Relaxed structures from a DFT study of Ba on Mg's site in MgZn7Se8 (F-43m)

They can include metastable forms and reference structures, such as a clean host or a free molecule. Learned potentials proposed many of the starting structures, and made any amorphous part.

A periodic cell (BaMg3Se32Zn28), relaxed in r2SCAN with forces of up to 0.23 eV/Å left:
64
Lattice="0 11.4043 0 -11.4043 0 0 0 0 11.4043" pbc="T T T"
Zn -2.983 2.927 0.034
Zn -0.022 5.674 0.021
Mg -5.638 5.766 0.039
Zn -8.479 8.422 0.034
Zn -2.792 8.616 0.023
Zn -5.733 11.385 0.022
Zn -8.451 2.957 0.116
Se -4.306 1.417 1.44
Se -9.991 7.101 1.44
Se -1.363 10.042 1.363
Se -7.067 4.341 1.516
Se -1.451 4.258 1.451
Se -4.187 7.219 1.462
Se -7.149 9.955 1.451
Se -9.653 1.753 1.869
Zn -0.023 8.616 2.792
Zn -2.79 11.383 2.789
Zn -5.705 2.842 2.89
Zn -8.565 5.702 2.89
Zn -2.862 5.726 2.861
Zn -5.679 8.548 2.861
Zn -0.034 2.926 2.983
Zn -8.48 11.37 2.984
Se -1.462 7.219 4.187
Se -4.187 9.947 4.187
Se -1.441 1.417 4.305
Se -7.113 1.473 4.333
Se -9.933 4.293 4.333
Se -4.278 4.295 4.278
Se -7.111 7.13 4.276
Se -9.99 9.966 4.308
Mg -0.039 5.766 5.638
Mg -5.639 11.369 5.639
Zn -2.89 2.842 5.705
Zn -5.722 5.687 5.721
Zn -8.564 8.514 5.704
Zn -2.862 8.547 5.678
Zn -0.022 11.386 5.732
Zn -8.577 2.83 5.751
Se -4.333 1.473 7.113
Se -7.146 4.26 7.145
Se -1.516 4.34 7.067
Se -9.933 7.072 7.112
Se -4.276 7.129 7.11
Se -7.065 9.888 7.064
Se -1.452 9.955 7.148
Se -10.009 1.397 7.196
Zn -8.448 11.29 8.447
Zn -0.116 2.957 8.451
Zn -0.034 8.422 8.478
Zn -2.985 11.37 8.48
Zn -5.752 2.829 8.577
Zn -8.576 5.655 8.575
Zn -2.89 5.702 8.565
Zn -5.704 8.514 8.564
Se -9.648 9.533 9.648
Se -1.869 1.752 9.653
Se -4.333 4.293 9.932
Se -7.112 7.072 9.933
Se -7.196 1.397 10.009
Se -10.008 4.212 10.008
Se -1.44 7.101 9.99
Se -4.308 9.966 9.99
Ba -10.915 0.48 10.916

A periodic cell (BaMg3Se32Zn28, charge +2), relaxed in r2SCAN:
64
Lattice="0 11.4043 0 -11.4043 0 0 0 0 11.4043" pbc="T T T"
Zn -5.606 0.039 0.032
Zn -2.947 2.934 0.034
Zn -11.304 5.724 0.014
Mg -5.838 5.671 0.009
Zn -8.243 8.477 0.323
Zn -3.054 8.513 0.252
Se -9.719 0.74 0.736
Se -1.427 4.34 1.397
Se -4.268 1.496 1.491
Se -7.27 4.178 1.458
Se -4.356 7.021 1.55
Se -9.982 7.206 1.461
Se -6.804 9.933 1.607
Se -1.626 9.866 1.678
Zn -8.472 11.289 2.742
Zn -8.568 5.723 2.824
Zn -2.946 0.031 2.929
Zn -5.752 2.876 2.88
Zn -2.863 5.69 2.904
Zn -0.057 8.547 2.949
Zn -0.369 3.113 3.124
Zn -5.586 8.462 3.071
Se -7.27 1.46 4.177
Se -9.924 4.177 4.176
Se -9.968 10.011 4.243
Se -1.436 1.391 4.343
Se -4.313 4.29 4.294
Se -7.178 7.112 4.324
Se -1.469 7.124 4.319
Se -4.246 9.97 4.38
Mg -11.325 5.656 5.648
Zn -11.304 0.005 5.725
Mg -5.835 0.01 5.667
Zn -8.568 2.823 5.727
Zn -2.862 2.901 5.703
Zn -5.721 5.725 5.724
Zn -2.879 8.543 5.727
Zn -8.568 8.623 5.673
Se -4.354 1.544 7.024
Se -7.176 4.327 7.109
Se -1.464 4.326 7.121
Se -9.909 7.148 7.143
Se -1.455 10.043 7.133
Se -9.988 1.466 7.202
Se -4.3 7.159 7.156
Se -7.197 9.953 7.211
Zn -0.499 8.009 8.018
Zn -8.251 0.324 8.473
Zn -3.052 0.25 8.521
Zn -5.585 3.068 8.459
Zn -2.882 5.723 8.542
Zn -0.057 2.949 8.552
Zn -8.57 5.673 8.621
Zn -5.68 8.594 8.594
Se -6.809 1.612 9.923
Se -1.623 1.68 9.873
Se -7.197 7.217 9.947
Se -9.971 4.25 10.008
Se -4.251 4.382 9.971
Se -1.462 7.13 10.048
Se -4.209 10.002 9.996
Ba -0.57 10.339 10.339
Se -9.005 10.507 10.504
Zn -8.47 2.744 11.289

A periodic cell (BaMg3Se32Zn28, charge +1, atomic moments summing to 0.7 μB), relaxed in r2SCAN with forces of up to 0.24 eV/Å left:
64
Lattice="0 11.4043 0 -11.4043 0 0 0 0 11.4043" pbc="T T T"
Zn -0.011 5.666 0.011
Mg -5.68 5.807 0
Zn -8.576 8.495 0.01
Zn -2.807 8.562 0.016
Zn -5.717 11.367 0.011
Zn -8.362 2.941 0.053
Se -4.277 1.388 1.416
Se -1.395 4.141 1.394
Se -9.986 7.078 1.438
Se -7.11 9.911 1.43
Se -1.412 9.965 1.414
Se -7.04 4.337 1.507
Se -4.176 7.16 1.466
Se -9.45 1.751 1.949
Zn -2.821 5.643 2.82
Zn -0.011 8.564 2.809
Zn -2.822 11.334 2.823
Zn -5.663 2.828 2.863
Zn -8.531 5.709 2.884
Zn -5.667 8.502 2.856
Zn -11.366 2.896 3.017
Zn -8.408 11.229 3.011
Se -1.465 7.161 4.173
Se -4.22 9.914 4.219
Se -1.418 1.389 4.278
Se -7.082 1.464 4.323
Se -9.902 4.309 4.342
Se -4.261 4.272 4.258
Se -7.105 7.121 4.295
Se -9.982 9.923 4.315
Zn -8.551 2.82 5.743
Zn -2.867 2.831 5.663
Zn -5.707 5.667 5.704
Mg -11.402 5.807 5.674
Zn -8.55 8.502 5.736
Zn -2.856 8.503 5.666
Mg -5.689 11.299 5.689
Zn -0.01 11.368 5.718
Se -1.508 4.341 7.036
Se -4.323 1.464 7.082
Se -7.142 4.257 7.14
Se -4.298 7.123 7.103
Se -1.429 9.91 7.109
Se -9.994 1.391 7.15
Se -9.933 7.13 7.202
Se -7.162 9.914 7.161
Zn -0.056 2.947 8.361
Zn -3.01 11.225 8.41
Zn -2.885 5.713 8.529
Zn -5.745 2.82 8.55
Zn -8.583 5.631 8.582
Zn -5.737 8.503 8.55
Zn -0.012 8.493 8.576
Zn -8.565 11.308 8.565
Se -1.959 1.759 9.442
Se -4.346 4.313 9.9
Se -7.204 7.13 9.932
Se -9.918 9.83 9.917
Se -7.149 1.388 9.992
Se -10.014 4.157 10.014
Se -1.439 7.077 9.987
Se -4.314 9.92 9.984
Ba -11.287 0.813 11.287
Zn -3.023 2.901 11.364

A periodic cell (BaMg3Se32Zn28, charge +1, atomic moments summing to 0.7 μB), relaxed in r2SCAN with forces of up to 0.24 eV/Å left:
64
Lattice="0 11.4043 0 -11.4043 0 0 0 0 11.4043" pbc="T T T"
Zn -8.414 3.038 0.051
Se -1.355 10.02 1.333
Se -4.299 1.402 1.405
Se -1.462 4.277 1.404
Se -9.99 7.1 1.398
Se -4.197 7.245 1.43
Se -7.214 9.986 1.373
Se -7.018 4.363 1.488
Se -9.607 1.928 1.939
Zn -2.787 11.376 2.747
Zn -8.533 5.733 2.844
Zn -2.874 5.735 2.82
Zn -5.72 8.573 2.808
Zn -0.034 8.592 2.772
Zn -5.663 2.846 2.861
Zn -0.137 2.974 2.982
Zn -8.486 11.393 2.977
Se -4.194 9.94 4.134
Se -7.096 7.134 4.245
Se -1.46 7.192 4.172
Se -1.454 1.408 4.284
Se -7.088 1.483 4.307
Se -9.902 4.306 4.3
Se -4.25 4.287 4.257
Se -9.986 9.963 4.266
Mg -0.074 5.722 5.642
Zn -2.884 8.528 5.636
Mg -5.583 11.384 5.625
Zn -8.558 2.829 5.735
Zn -2.885 2.835 5.701
Zn -5.697 5.68 5.674
Zn -8.541 8.522 5.653
Zn -0.016 11.374 5.689
Se -7.034 9.885 7.019
Se -9.996 1.385 7.14
Se -4.276 1.461 7.149
Se -7.118 4.256 7.111
Se -1.48 4.256 7.105
Se -9.911 7.063 7.058
Se -4.263 7.1 7.082
Se -1.469 9.948 7.082
Zn -8.432 11.315 8.35
Zn -0.131 8.377 8.384
Zn -5.743 2.819 8.549
Zn -0.099 2.852 8.503
Zn -8.564 5.637 8.523
Zn -2.883 5.661 8.522
Zn -5.675 8.504 8.514
Zn -2.923 11.368 8.51
Se -9.637 9.445 9.457
Se -1.627 1.519 9.829
Se -4.27 4.215 9.904
Se -7.096 7.058 9.878
Se -1.448 7.074 9.949
Se -7.216 1.385 9.984
Se -9.991 4.219 9.971
Se -4.306 9.954 9.956
Ba -10.593 0.252 11.142
Zn -2.909 2.843 11.388
Zn -0.006 5.67 11.38
Mg -5.576 5.751 11.376
Zn -8.497 8.388 11.365
Zn -2.784 8.608 11.374
Zn -5.716 11.381 11.38

A periodic cell (BaMg3Se32Zn28), relaxed in r2SCAN:
64
Lattice="0 11.4043 0 -11.4043 0 0 0 0 11.4043" pbc="T T T"
Zn -2.967 2.908 0.035
Mg -5.649 5.731 0.043
Zn -0.004 5.663 0.028
Zn -8.471 8.418 0.038
Zn -2.807 8.564 0.032
Zn -5.709 11.368 0.027
Zn -8.469 2.9 0.1
Se -4.288 1.401 1.447
Se -1.433 4.233 1.449
Se -9.972 7.084 1.448
Se -1.397 9.978 1.408
Se -7.079 4.293 1.504
Se -4.196 7.17 1.476
Se -7.132 9.94 1.452
Se -9.693 1.682 1.814
Zn -0.004 8.58 2.814
Zn -2.802 11.362 2.819
Zn -5.7 2.821 2.888
Zn -8.549 5.671 2.89
Zn -2.849 5.679 2.872
Zn -5.682 8.517 2.869
Zn -0.028 2.884 2.974
Zn -8.483 11.354 2.967
Se -1.457 7.185 4.201
Se -4.188 9.909 4.208
Se -7.115 1.448 4.318
Se -1.435 1.391 4.312
Se -9.927 4.256 4.318
Se -4.275 4.266 4.283
Se -7.109 7.103 4.284
Se -9.972 9.942 4.311
Mg -0.017 5.738 5.636
Mg -5.645 11.347 5.637
Zn -8.559 2.814 5.744
Zn -2.884 2.819 5.709
Zn -5.706 5.67 5.725
Zn -8.546 8.5 5.722
Zn -2.84 8.521 5.705
Zn -0.003 11.366 5.733
Se -4.329 1.446 7.11
Se -7.136 4.246 7.145
Se -1.497 4.316 7.063
Se -9.927 7.055 7.119
Se -4.268 7.11 7.12
Se -7.062 9.883 7.083
Se -9.992 1.384 7.187
Se -1.43 9.942 7.161
Zn -0.075 2.945 8.453
Zn -0.027 8.398 8.498
Zn -8.449 11.293 8.471
Zn -2.967 11.362 8.485
Zn -5.742 2.811 8.571
Zn -8.559 5.647 8.581
Zn -2.884 5.669 8.559
Zn -5.691 8.505 8.572
Se -1.847 1.756 9.638
Se -9.651 9.54 9.665
Se -4.328 4.27 9.936
Se -7.102 7.064 9.941
Se -7.171 1.376 10.011
Se -9.993 4.206 10.01
Se -1.439 7.071 9.994
Se -4.286 9.946 9.994
Ba -11.032 0.368 10.972

A periodic cell (BaMg3Se32Zn28), relaxed in r2SCAN:
64
Lattice="0 11.4043 0 -11.4043 0 0 0 0 11.4043" pbc="T T T"
Zn -5.709 0.004 0.023
Zn -8.472 2.94 0.044
Zn -2.95 2.929 0.022
Zn -11.401 5.696 0.024
Mg -5.662 5.746 0.016
Zn -8.478 8.453 0.026
Zn -2.862 8.548 0.023
Se -4.284 1.437 1.443
Se -1.429 4.271 1.439
Se -9.972 7.122 1.447
Se -7.131 9.972 1.44
Se -7.086 4.322 1.484
Se -4.234 7.172 1.481
Se -1.526 9.887 1.535
Se -9.671 1.728 1.776
Zn -5.696 2.874 2.876
Zn -8.536 5.708 2.879
Zn -2.842 5.72 2.865
Zn -5.688 8.556 2.871
Zn -0.005 8.559 2.871
Zn -2.86 11.403 2.872
Zn -0.014 2.915 2.951
Zn -8.481 11.387 2.954
Se -1.464 7.183 4.244
Se -4.224 9.936 4.247
Se -1.433 1.434 4.304
Se -7.108 1.486 4.301
Se -9.919 4.291 4.302
Se -4.266 4.302 4.276
Se -7.108 7.138 4.28
Se -9.97 9.976 4.304
Zn -11.4 0.005 5.727
Zn -8.543 2.857 5.731
Zn -2.871 2.873 5.714
Zn -5.687 5.719 5.711
Mg -0.003 5.745 5.659
Zn -8.536 8.535 5.717
Zn -2.837 8.564 5.718
Mg -5.66 11.402 5.66
Se -4.31 1.49 7.114
Se -7.117 4.288 7.126
Se -1.483 4.338 7.088
Se -9.919 7.098 7.117
Se -4.261 7.146 7.121
Se -7.071 9.925 7.088
Se -9.977 1.429 7.165
Se -1.419 9.985 7.154
Zn -0.046 2.952 8.467
Zn -0.014 8.45 8.492
Zn -8.455 11.36 8.472
Zn -2.959 11.392 8.482
Zn -5.73 2.861 8.565
Zn -8.546 5.677 8.563
Zn -2.872 5.717 8.556
Zn -5.692 8.538 8.555
Se -1.797 1.757 9.654
Se -9.651 9.612 9.662
Se -4.303 4.302 9.929
Se -7.105 7.104 9.928
Se -7.149 1.421 9.993
Se -9.986 4.258 9.99
Se -1.429 7.12 9.991
Se -4.288 9.98 9.988
Ba -11.188 0.22 11.162

A periodic cell (BaMg3Se32Zn28), relaxed in r2SCAN with forces of up to 0.11 eV/Å left:
64
Lattice="0 11.4043 0 -11.4043 0 0 0 0 11.4043" pbc="T T T"
Zn -2.972 2.916 0.03
Zn -0.022 5.674 0.021
Mg -5.651 5.756 0.031
Zn -8.486 8.429 0.034
Zn -2.822 8.58 0.017
Zn -5.728 11.377 0.019
Zn -8.448 2.948 0.075
Se -4.305 1.414 1.44
Se -1.45 4.254 1.449
Se -9.984 7.093 1.445
Se -7.147 9.952 1.449
Se -1.43 9.972 1.43
Se -7.069 4.326 1.503
Se -4.211 7.192 1.473
Se -9.647 1.754 1.835
Zn -0.017 8.579 2.821
Zn -2.826 11.381 2.824
Zn -5.711 2.837 2.887
Zn -8.558 5.681 2.887
Zn -2.875 5.705 2.873
Zn -5.7 8.528 2.873
Zn -0.03 2.917 2.971
Zn -8.484 11.372 2.969
Se -1.474 7.192 4.209
Se -4.215 9.928 4.213
Se -1.441 1.414 4.303
Se -7.116 1.466 4.326
Se -9.936 4.284 4.33
Se -4.286 4.279 4.284
Se -7.121 7.113 4.284
Se -9.984 9.959 4.301
Zn -8.571 2.827 5.743
Zn -2.888 2.837 5.709
Zn -5.724 5.674 5.722
Mg -0.032 5.756 5.65
Zn -8.56 8.513 5.707
Zn -2.875 8.527 5.697
Mg -5.655 11.369 5.654
Zn -0.02 11.378 5.726
Se -4.327 1.466 7.115
Se -7.147 4.256 7.146
Se -1.503 4.325 7.069
Se -9.935 7.08 7.116
Se -4.286 7.112 7.119
Se -7.077 9.891 7.075
Se -1.451 9.951 7.145
Se -10.002 1.391 7.179
Zn -0.075 2.945 8.45
Zn -0.034 8.43 8.485
Zn -8.465 11.3 8.463
Zn -2.969 11.373 8.485
Zn -5.745 2.826 8.57
Zn -8.572 5.663 8.57
Zn -2.888 5.68 8.557
Zn -5.709 8.513 8.558
Se -1.83 1.749 9.653
Se -9.672 9.569 9.671
Se -4.331 4.283 9.935
Se -7.118 7.079 9.935
Se -7.181 1.391 10.001
Se -10.002 4.224 10.002
Se -1.446 7.093 9.983
Se -4.303 9.959 9.982
Ba -11.041 0.379 11.04

A periodic cell (BaMg3Se32Zn28, charge +1, atomic moments summing to 0.7 μB), relaxed in r2SCAN with forces of up to 0.21 eV/Å left:
64
Lattice="0 11.4043 0 -11.4043 0 0 0 0 11.4043" pbc="T T T"
Zn -0.013 5.691 0.036
Zn -5.717 11.395 0.041
Zn -8.579 2.824 0.078
Mg -5.707 5.703 0.107
Zn -2.832 8.577 0.084
Zn -3.02 2.998 0.175
Zn -8.41 8.387 0.173
Se -9.964 1.447 1.508
Se -4.309 1.419 1.49
Se -7.181 4.23 1.487
Se -1.438 4.298 1.487
Se -9.989 7.095 1.489
Se -4.232 7.174 1.488
Se -7.113 9.969 1.49
Se -1.441 9.961 1.498
Zn -8.592 0.001 2.888
Zn -0.009 2.819 2.886
Zn -5.74 2.855 2.896
Zn -8.554 5.667 2.9
Zn -2.863 5.735 2.904
Zn -5.669 8.545 2.901
Zn -0.006 8.584 2.882
Zn -2.821 11.395 2.88
Se -1.435 1.426 4.329
Se -7.221 1.477 4.257
Se -9.936 4.187 4.259
Se -4.306 4.3 4.281
Se -7.109 7.109 4.278
Se -1.477 7.217 4.26
Se -4.192 9.933 4.263
Se -9.981 9.976 4.332
Mg -5.71 0.002 5.589
Mg -11.4 5.71 5.592
Zn -2.885 2.882 5.689
Zn -5.716 5.7 5.735
Zn -8.523 8.526 5.694
Zn -0.016 11.396 5.739
Zn -8.587 2.822 5.77
Zn -2.827 8.58 5.77
Se -4.361 1.507 7.07
Se -7.146 4.263 7.143
Se -1.509 4.363 7.069
Se -9.898 7.056 7.08
Se -4.269 7.142 7.136
Se -7.051 9.903 7.081
Se -10.019 1.394 7.248
Se -1.394 10.01 7.263
Zn -3.046 0.045 8.474
Zn -0.048 3.042 8.469
Zn -11.357 8.364 8.492
Zn -8.376 11.36 8.48
Zn -5.745 2.857 8.577
Zn -8.552 5.661 8.58
Zn -2.865 5.745 8.574
Zn -5.664 8.545 8.578
Se -1.975 1.979 9.63
Se -9.445 9.448 9.648
Se -4.328 4.33 9.934
Se -7.082 7.081 9.935
Se -7.137 1.413 10.01
Se -9.994 4.266 10.013
Se -1.42 7.136 10.018
Se -4.273 9.995 10.017
Ba -0.032 0.003 10.566

A periodic cell (BaMg7Se64Zn56), relaxed in r2SCAN:
128
Lattice="-11.4043 0 11.4043 0 11.4043 11.4043 -11.4043 11.4043 0" pbc="T T T"
Mg -5.713 5.685 0.061
Zn -2.788 0.005 2.787
Zn -11.403 8.619 2.787
Zn -2.875 5.7 2.875
Zn -5.707 8.53 2.874
Zn -8.457 11.383 2.975
Zn -11.425 14.351 2.973
Se -4.298 4.263 4.298
Se -7.141 7.106 4.298
Se -9.97 9.966 4.3
Se -12.842 12.838 4.301
Mg -5.637 0.016 5.638
Mg -11.383 5.764 5.637
Zn -5.724 5.682 5.723
Mg -0.06 5.685 5.714
Zn -8.565 8.53 5.727
Zn -2.874 8.53 5.706
Zn -14.231 8.577 5.673
Mg -5.713 11.341 5.714
Zn -11.399 11.411 5.71
Zn -14.283 14.246 5.727
Se -4.298 7.106 7.141
Se -12.826 9.981 7.136
Se -9.974 12.834 7.133
Se -7.153 4.25 7.153
Se -9.952 7.141 7.189
Se -7.183 9.922 7.183
Se -15.667 12.855 7.19
Se -12.887 15.625 7.183
Zn -14.273 5.73 8.546
Zn -17.081 8.535 8.547
Zn -2.974 11.383 8.457
Zn -11.426 19.833 8.456
Zn -8.579 5.666 8.579
Zn -5.728 8.53 8.565
Zn -11.41 8.554 8.562
Zn -14.255 11.4 8.563
Zn -8.562 11.407 8.562
Zn -17.147 14.229 8.579
Zn -11.404 14.248 8.562
Zn -14.281 17.084 8.564
Se -10.008 4.216 10.008
Se -12.834 7.125 9.987
Se -7.188 7.141 9.953
Se -9.952 9.943 9.952
Se -15.682 9.973 9.986
Se -4.3 9.966 9.97
Se -18.597 12.798 10.009
Se -7.132 12.834 9.974
Se -12.863 12.854 9.954
Se -15.665 15.616 9.95
Se -9.973 15.674 9.973
Se -12.842 18.507 9.97
Ba -10.94 0.45 10.946
Zn -11.419 5.698 11.419
Mg -5.636 5.764 11.384
Zn -14.261 8.55 11.413
Zn -8.562 8.554 11.409
Zn -2.788 8.619 11.403
Zn -17.112 11.392 11.416
Mg -11.41 11.395 11.411
Zn -5.71 11.411 11.399
Zn -14.255 14.246 11.409
Zn -8.562 14.248 11.404
Zn -2.974 14.351 11.425
Zn -11.399 17.099 11.398
Zn -8.456 19.833 11.426
Zn -19.854 14.366 11.515
Se -9.987 7.125 12.834
Se -18.53 9.956 12.85
Se -7.136 9.981 12.826
Se -15.683 12.82 12.834
Se -4.301 12.838 12.842
Se -12.826 15.671 12.826
Se -9.97 18.507 12.841
Se -15.596 18.615 12.838
Se -12.773 21.442 12.772
Se -12.851 4.277 12.852
Se -15.649 7.159 12.882
Se -12.868 9.939 12.868
Se -9.953 12.854 12.863
Se -7.183 15.624 12.887
Se -18.456 15.756 12.9
Se -21.061 13.151 13.252
Zn -5.674 8.577 14.231
Zn -14.232 17.135 14.232
Zn -8.546 5.73 14.273
Zn -11.413 8.549 14.261
Zn -14.26 11.397 14.26
Zn -8.563 11.4 14.255
Zn -11.41 14.247 14.254
Zn -5.728 14.245 14.282
Zn -17.082 14.262 14.274
Zn -8.564 17.084 14.28
Se -12.881 7.159 15.649
Se -15.647 9.923 15.647
Se -12.837 18.615 15.596
Se -15.595 21.372 15.596
Se -9.986 9.973 15.682
Se -12.833 12.82 15.683
Se -18.487 12.884 15.721
Se -7.189 12.854 15.668
Se -9.95 15.616 15.665
Se -21.324 15.723 15.719
Se -15.656 15.714 15.656
Se -18.495 18.555 15.657
Zn -8.547 8.535 17.08
Zn -11.417 11.392 17.112
Zn -8.579 14.229 17.146
Zn -19.946 14.266 17.117
Zn -14.274 14.262 17.081
Zn -17.09 17.123 17.09
Se -12.85 9.956 18.531
Se -15.719 12.885 18.487
Se -18.515 15.695 18.516
Se -12.899 15.755 18.456
Se -21.327 18.49 18.486
Se -15.657 18.555 18.496
Se -18.457 21.312 18.457
Se -10.008 12.798 18.596
Zn -19.851 22.699 19.85
Zn -17.117 14.266 19.945
Zn -11.514 14.365 19.853
Zn -19.946 17.097 19.946
Se -13.253 13.152 21.06
Se -21.058 20.956 21.059
Se -15.719 15.723 21.324
Se -18.485 18.489 21.327

A periodic cell (BaMg3Se32Zn28), relaxed in r2SCAN with forces of up to 0.28 eV/Å left:
64
Lattice="0 11.4043 0 -11.4043 0 0 0 0 11.4043" pbc="T T T"
Zn -2.967 2.92 0.027
Mg -5.655 5.739 0.031
Zn -0.008 5.672 0.018
Zn -8.476 8.433 0.028
Zn -2.831 8.555 0.016
Zn -5.718 11.374 0.02
Zn -8.459 2.921 0.057
Se -4.295 1.412 1.437
Se -1.437 4.252 1.442
Se -9.971 7.092 1.441
Se -7.082 4.303 1.495
Se -4.21 7.172 1.475
Se -7.138 9.95 1.45
Se -1.476 9.925 1.479
Se -9.647 1.744 1.828
Zn -0.008 8.557 2.831
Zn -2.835 11.387 2.846
Zn -5.702 2.836 2.882
Zn -8.544 5.681 2.885
Zn -2.853 5.691 2.869
Zn -5.686 8.527 2.868
Zn -0.024 2.912 2.967
Zn -8.48 11.37 2.968
Se -1.463 7.177 4.217
Se -4.209 9.92 4.223
Se -1.432 1.413 4.307
Se -7.115 1.467 4.312
Se -9.922 4.274 4.315
Se -4.274 4.272 4.278
Se -7.108 7.113 4.284
Se -9.979 9.955 4.299
Mg -5.654 11.372 5.646
Zn -8.558 2.827 5.739
Zn -2.883 2.837 5.712
Zn -5.702 5.674 5.715
Mg -0.017 5.737 5.651
Zn -8.545 8.516 5.708
Zn -2.852 8.524 5.703
Zn -0.006 11.377 5.726
Se -4.325 1.466 7.111
Se -7.137 4.261 7.137
Se -1.495 4.315 7.076
Se -9.926 7.079 7.111
Se -4.277 7.116 7.12
Se -7.066 9.896 7.074
Se -1.44 9.956 7.146
Se -9.986 1.394 7.172
Zn -0.054 2.938 8.454
Zn -0.026 8.428 8.482
Zn -8.442 11.326 8.456
Zn -2.968 11.376 8.478
Zn -5.739 2.831 8.565
Zn -8.559 5.666 8.568
Zn -2.883 5.68 8.554
Zn -5.7 8.519 8.557
Se -1.837 1.767 9.633
Se -9.635 9.561 9.638
Se -4.324 4.283 9.931
Se -7.104 7.08 9.933
Se -7.159 1.392 9.996
Se -9.99 4.227 9.995
Se -1.436 7.09 9.981
Se -4.291 9.959 9.985
Ba -11.087 0.305 11.052

A periodic cell (BaMg7Se64Zn56), relaxed in r2SCAN:
128
Lattice="-11.4043 0 11.4043 0 11.4043 11.4043 -11.4043 11.4043 0" pbc="T T T"
Mg -5.71 5.693 0.053
Zn -2.827 0.008 2.825
Zn -11.405 8.582 2.824
Zn -2.868 5.705 2.867
Zn -5.707 8.541 2.864
Zn -0.015 2.938 2.953
Zn -8.47 11.393 2.953
Se -4.291 4.27 4.289
Se -7.137 7.116 4.288
Se -9.973 9.972 4.289
Se -12.839 12.839 4.292
Mg -5.649 0.022 5.648
Mg -11.38 5.752 5.647
Zn -2.87 2.85 5.718
Zn -5.715 5.695 5.712
Mg -0.052 5.688 5.704
Zn -8.561 8.541 5.716
Zn -2.866 8.54 5.705
Zn -14.237 8.572 5.682
Zn -11.401 11.413 5.705
Mg -5.714 11.35 5.704
Se -7.142 4.263 7.14
Se -4.29 7.116 7.135
Se -12.825 9.983 7.13
Se -9.976 12.834 7.128
Se -9.948 7.153 7.176
Se -7.179 9.929 7.176
Se -15.656 12.86 7.178
Se -12.881 15.631 7.176
Zn -0.016 8.446 8.46
Zn -2.963 11.395 8.464
Zn -5.724 2.84 8.562
Zn -8.566 5.685 8.563
Zn -2.868 5.688 8.556
Zn -5.721 8.54 8.557
Zn -11.409 8.555 8.557
Zn -14.254 11.403 8.558
Zn -8.561 11.409 8.558
Zn -11.403 14.251 8.559
Se -7.179 7.151 9.946
Se -9.95 9.944 9.948
Se -15.656 15.626 9.944
Se -9.996 4.24 9.99
Se -12.833 7.125 9.981
Se -15.683 9.976 9.981
Se -4.293 9.971 9.969
Se -18.57 12.811 9.991
Se -7.131 12.834 9.974
Se -12.862 12.857 9.95
Se -9.974 15.68 9.972
Se -12.839 18.517 9.969
Ba -11.107 0.292 11.066
Zn -11.414 5.699 11.41
Mg -5.654 5.747 11.379
Zn -14.26 8.551 11.407
Zn -8.559 8.555 11.407
Zn -2.828 8.581 11.402
Zn -17.111 11.398 11.408
Mg -11.408 11.397 11.408
Zn -5.708 11.413 11.399
Zn -14.254 14.25 11.406
Zn -8.562 14.252 11.401
Zn -2.961 14.348 11.419
Zn -11.399 17.105 11.396
Zn -8.463 19.851 11.418
Zn -19.869 14.348 11.466
Se -12.847 4.277 12.845
Se -9.984 7.125 12.83
Se -18.535 9.964 12.842
Se -7.133 9.982 12.825
Se -15.684 12.823 12.829
Se -4.294 12.84 12.838
Se -12.825 15.676 12.823
Se -9.971 18.518 12.836
Se -15.622 18.59 12.848
Se -15.648 7.163 12.878
Se -12.867 9.941 12.865
Se -9.951 12.857 12.861
Se -7.179 15.632 12.88
Se -18.478 15.734 12.883
Se -12.86 21.36 12.856
Se -21.07 13.146 13.207
Zn -5.684 8.571 14.236
Zn -14.239 17.127 14.236
Zn -8.544 5.722 14.263
Zn -11.409 8.551 14.257
Zn -14.259 11.401 14.256
Zn -8.56 11.403 14.253
Zn -17.09 14.264 14.264
Zn -11.409 14.25 14.252
Zn -5.722 14.254 14.273
Zn -8.56 17.094 14.269
Se -12.878 7.163 15.647
Se -15.646 9.928 15.644
Se -12.851 18.593 15.618
Se -15.619 21.36 15.617
Se -9.984 9.976 15.681
Se -12.832 12.823 15.681
Se -18.499 12.883 15.707
Se -7.18 12.861 15.657
Se -9.946 15.627 15.654
Se -21.327 15.713 15.706
Se -15.665 15.705 15.659
Se -18.506 18.548 15.66
Zn -8.546 8.542 17.083
Zn -11.412 11.399 17.109
Zn -8.566 14.244 17.127
Zn -19.948 14.265 17.111
Zn -14.272 14.263 17.084
Zn -17.095 17.119 17.092
Se -12.844 9.966 18.534
Se -15.718 12.882 18.49
Se -18.522 15.692 18.517
Se -12.891 15.743 18.464
Se -21.332 18.497 18.489
Se -15.664 18.55 18.503
Se -18.47 21.325 18.466
Se -9.994 12.812 18.57
Zn -17.117 14.267 19.945
Zn -11.475 14.36 19.854
Zn -19.947 17.103 19.945
Zn -14.269 17.127 19.946
Zn -17.088 19.947 19.947
Zn -19.857 22.74 19.855
Se -13.226 13.165 21.051
Se -21.052 20.987 21.05
Se -15.716 15.719 21.326
Se -18.492 18.498 21.33
